Computed values

The etch step (*O)SiF3 + ClF3(g) → *OClF2 + SiF4(g) (ClF3 breaking the last Si-O back bond; once the site has reacted with 2 HF) on a-SiO2 with a surface fluorine concentration of 4.1 at./nm² (initial d(Si-F) = 1.56, 1.57, 1.57 Å and d(Si-O) = 1.60 Å at the reacting Si, 1.60 Å bond broken, cell area 1.45 nm²) was studied in r2SCAN+rVV10 (remark: not checked against measurements; one patch of a glass that a learned potential made; one site of one small amorphous model; the surface is metastable, as it has a lower form), where its adsorption energy before reaction (negative if bound) equals -0.48 eV, its reaction energy (from the separated reactants to the separated products) equals 0.38 eV, its reaction energy (from the separated reactants to the separated products, at the best site found) equals -0.67 eV and its reaction energy (from the separated reactants to the adsorbed products, before desorption) equals 0.00 eV.
The etch step (*GeH)(*Si)2Si(OH) + HBr(g) → (*GeH)(*Si)SiBr(OH) + *SiH (HBr breaking the Si-Si back bond) on Si0.5Ge0.5(100) with mixed Si-OH/Ge-H dimer termination, on alternate sides of the row (site Si initially bonded to O (1.66 Å), Si (2.35 Å), Si (2.37 Å) and Ge (2.47 Å), 1.22 nm² cell) was studied in RPBE//r2SCAN+rVV10 (remark: not checked against measurements; one random arrangement of the alloy), where its adsorption energy before reaction (negative if bound) equals -0.08 eV and its reaction energy (from the separated reactants to the product, at the best site found) equals -0.06 eV.